First-principles data

LaScTiBiO6 in Pm was studied in DFT-PBEsol, where its atomic volume equals 14.0 Å^3/atom.
tetragonal Ba2TiNbO6 in P4/mmm was studied in DFT-PBE, where its atomic volume equals 13.6 Å^3/atom.